Calculated properties

Crystal	Symmetry	Theory	Volume per atom [A^3/atom]
cubic LaBaAlTiO₆	F4̄3m, No. 216	MACE-MPA-0 (machine-learned potential)	12.1